Simulation summary

crystal & space group & theory & average volume per atom [Å³/atom] \\
\hline
Ca2SnSiAs4 & No. 82 & HSEsol & 25.9 \\